First-principles data

LiF (Fm$\bar{3}$m), in shear on (001) along [110], other stresses relaxed | r2SCAN | bond distance r_Li–F (bond with the largest elongation, shear strain 0%) 1.995 Å | bond distance r_Li–F (bond with the largest elongation, shear strain 1.4%) 1.995 Å | bond distance r_Li–F (bond with the largest elongation, shear strain 3.5%) 1.998 Å | bond distance r_Li–F (bond with the largest elongation, shear strain 7%) 2.008 Å | bond distance r_Li–F (bond with the largest elongation, shear strain 10.5%) 2.026 Å | bond distance r_Li–F (bond with the largest elongation, shear strain 14%) 2.050 Å